DFT results

We ran PBEsol on V₃Fe (P4/mmm, tetragonal) (remark: doubtful: the average over energy may be far from the value at the Fermi level itself, and can even change the other way) and found that its mean density of states in a window of roughly ±0.4 eV centred on EF is 0.830 states/eV per atom. We ran r2SCAN on the Re_V defect in D022 VAl₃ (I4/mmm, tetragonal) (1/9 substitution) and found that its mean density of states in a window of roughly ±0.4 eV centred on EF is 0.288 states/eV per atom. We ran r2SCAN on AlB2-type YB2 (P6/mmm) and found that its mean density of states in a window of roughly ±0.4 eV centred on EF is 0.296 states/eV per atom. When F substituting for O (site 3 of 4) in V2TiMoO8 (Cmm2) (1 in 16) is calculated with PBEsol, the mean density of states in a window of roughly ±0.4 eV centred on EF is 0.516 states/eV per atom, the spin polarization around the Fermi energy is 32.46 %, the total spin magnetic moment of the cell is 7.545 Bohr magnetons and the max. atomic spin moment ms is 1.153 Bohr magnetons. We ran HSE06 on the Y_Zr defect (next to 4 Hf and 8 Zr) in MgHfZr₆ (P4/mmm, tetragonal) (1/24 substitution) and found that its mean density of states in a window of roughly ±0.4 eV centred on EF is 0.941 states/eV per atom. When a neutral Pt-on-Ag antisite in PtAgCu6 (P4/mmm) (32-atom cell) is calculated with r2SCAN, the mean density of states in a window of roughly ±0.4 eV centred on EF is 0.287 states/eV per atom. When the Ge_Sn defect (site 2 of 4) in Sn₂S₃Te (Pm, monoclinic) (1/8 substitution) is calculated with r2SCAN+rVV10, the mean density of states in a window of roughly ±0.4 eV centred on EF is 0.170 states/eV per atom. When antiperovskite Cr₃PtN is calculated with SCAN+rVV10 (remark: not the ground state; doubtful), the mean density of states in a window of roughly ±0.4 eV centred on EF is 1.206 states/eV per atom. We ran SOGGA on Mn2CoGe (P4/mmm) and found that its mean density of states in a window of roughly ±0.4 eV centred on EF is 0.916 states/eV per atom, its spin polarization around the Fermi energy is -7.32 % and its max. atomic spin moment ms is 2.204 Bohr magnetons. When the Ga_Al defect (site 2 of 3) in La₂Ag₃CuAl₄ (P4̄m2, tetragonal) (12.5% Ga doping) is calculated with HSE06, the mean density of states in a window of roughly ±0.4 eV centred on EF is 0.481 states/eV per atom. We ran HSE06 on the neutral Si_Co defect (next to 3 Ge, 8 Ni and 2 Si) in Co₂Ni₆SiGe₃ (Pm, monoclinic) (supercell of 24 atoms) and found that its mean density of states in a window of roughly ±0.4 eV centred on EF is 0.304 states/eV per atom. When the neutral V_Te defect (site 3 of 3) in Hf₅Se₇Te₃ (P3m1, trigonal) (supercell of 45 atoms) is calculated with rVV10, the mean density of states in a window of roughly ±0.4 eV centred on EF is 0.319 states/eV per atom. We ran r2SCAN on Zr₃Ti₃Ge₂P (P6̄2m, hexagonal) and found that its mean density of states in a window of roughly ±0.4 eV centred on EF is 0.429 states/eV per atom. We ran MS1 on Si substituting for Ga in Hf6CuGa2 (P-62m) (1 in 6) and found that its mean density of states in a window of roughly ±0.4 eV centred on EF is 0.928 states/eV per atom. When the Sn_Ni defect (site 1 of 2) in CaNi₄O₈ (R3̄m, rhombohedral) (1/8 substitution) is calculated with PBEsol, the mean density of states in a window of roughly ±0.4 eV centred on EF is 0.504 states/eV per atom, the spin polarization around the Fermi energy is 37.96 %, the total spin magnetic moment of the cell is 3.767 Bohr magnetons and the max. atomic spin moment ms is 1.333 Bohr magnetons. When the Ag_W defect in orthorhombic WP₂ (25% Ag doping) is calculated with rSCAN (remark: doubtful: the average over energy may be far from the value at the Fermi level itself, and can even change the other way), the mean density of states in a window of roughly ±0.4 eV centred on EF is 0.266 states/eV per atom.